When Co₂PtTe₄ in Fd3̄m is calculated with OFR2, the DOS within ~0.4 eV of E_F is 0.453 states/eV per atom.
We ran DFT-HSE06 on Hf_Ti in Ti₂Mo in I4/mmm (1 of 18 replaced) and found that its DOS within ~0.4 eV of E_F is 0.878 states/eV per atom.
When In_Ag in DyAgCu₄ in F4̄3m (1 of 4 replaced) is calculated with DFT-PBEsol (remark: doubtful), the DOS within ~0.4 eV of E_F is 1.175 states/eV per atom.
When a neutral Cu-on-Ni antisite (next to 7 Cu, 4 Ni and 1 Ta) in TaNi6Cu5 in P2/m (24-atom cell) is calculated with DFT-PBEsol, the DOS within ~0.4 eV of E_F is 0.584 states/eV per atom.
When a neutral Pd vacancy in Pd2Au8Al in P-1 (33-atom cell) is calculated with DFT-r2SCAN, the DOS within ~0.4 eV of E_F is 0.338 states/eV per atom.
We ran SOGGA11 on Ti₃Sn in Pm3̄m and found that its DOS within ~0.4 eV of E_F is 1.497 states/eV per atom.
We ran rev-vdW-DF2 on neutral V_Pt (site 3 of 4) in Pt₉AlSn₂ in P4/mmm (periodic cell with 24 atoms) and found that its DOS within ~0.4 eV of E_F is 0.439 states/eV per atom.
We ran DFT-PBEsol on Cu_Pd (site 4 of 4) in YPd₉In₂ in P4/mmm (1 of 18 replaced) and found that its DOS within ~0.4 eV of E_F is 0.615 states/eV per atom.
When Os_Fe (next to 8 Fe) in D03 Fe₃Ga (1 of 24 replaced) is calculated with DFT-r2SCAN, the DOS within ~0.4 eV of E_F is 0.756 states/eV per atom, the spin polarization near the Fermi level is -55.10 %, the total spin magnetic moment of the cell is 60.39 μ_B and the largest local magnetic moment (spin contribution) is 2.773 μ_B.
We ran optB86b-vdW on Ge substituting for Al (14-fold site) in Fe4Al3Si in P4/mmm (1 in 12) and found that its DOS within ~0.4 eV of E_F is 0.969 states/eV per atom, its spin polarization near the Fermi level is -31.68 %, its total spin magnetic moment of the cell is 4.88 μ_B and its largest local magnetic moment (spin contribution) is 0.628 μ_B.
We ran DFT-PBEsol on AgZnGa in P3m1 and found that its DOS within ~0.4 eV of E_F is 0.331 states/eV per atom.
When Zn_Mg in Sr₄Mg₃ in Cmmm (1 of 12 replaced) is calculated with DFT-HSE06, the DOS within ~0.4 eV of E_F is 0.884 states/eV per atom.
We ran DFT-PBEsol on neutral Al_Ti (6-fold site) in Ti₃Ta₂Al₂C₃ in R3̄m (periodic cell with 40 atoms) and found that its DOS within ~0.4 eV of E_F is 0.306 states/eV per atom.
When Zn substituting for Al in Sc2AlN in P63/mmc (1 in 8) is calculated with DFT-r2SCAN, the DOS within ~0.4 eV of E_F is 0.530 states/eV per atom.
We ran DFT (LDA) on neutral V_Ba (11-fold site) in Ba₂Ag in P31m (periodic cell with 27 atoms) and found that its DOS within ~0.4 eV of E_F is 0.994 states/eV per atom.
When P_C (site 3 of 7) in Hf₂Ta₃V₂C₇ in R3m (4.76% P doping) is calculated with DFT-PBEsol, the DOS within ~0.4 eV of E_F is 0.326 states/eV per atom.
We ran DFT (LDA) on neutral V_Li in KLi₆IrO₆ in R3̄m (periodic cell with 28 atoms) and found that its DOS within ~0.4 eV of E_F is 0.307 states/eV per atom, its spin polarization near the Fermi level is -42.54 %, its total spin magnetic moment of the cell is 4.995 μ_B and its largest local magnetic moment (spin contribution) is 1.294 μ_B.
When VNi6In in P4/mmm is calculated with DFT-HSE06 (remark: doubtful: the average over energy may be far from the value at the Fermi level itself, and can even change the other way), the DOS within ~0.4 eV of E_F is 0.265 states/eV per atom.
We ran DFT (LDA) on α-Pt₂Si and found that its DOS within ~0.4 eV of E_F is 0.261 states/eV per atom.
When neutral Ge_Sb in GeSb₂Te₄ in R3̄m (periodic cell with 28 atoms) is calculated with DFT-PBEsol, the DOS within ~0.4 eV of E_F is 0.437 states/eV per atom.
We ran r²SCAN+SOC on neutral V_Ba (site 2 of 3) in Ba₇BiSb₂O₂ in I4/mmm (periodic cell with 24 atoms) and found that its DOS within ~0.4 eV of E_F is 0.019 states/eV per atom.
We ran DFT-PBEsol on Sc substituting for Nb in NbW2 in Fd-3m (1 in 8) and found that its DOS within ~0.4 eV of E_F is 0.817 states/eV per atom.
We ran DFT-HSE06 on neutral V_I (site 1 of 2) in Cs₂NbClI₅ in I4mm (periodic cell with 36 atoms) and found that its DOS within ~0.4 eV of E_F is 0.323 states/eV per atom.
We ran DFT-HSE06 on Pb_Ta in TaMo₆ in R3̄ (1 of 5 replaced) and found that its DOS within ~0.4 eV of E_F is 0.441 states/eV per atom.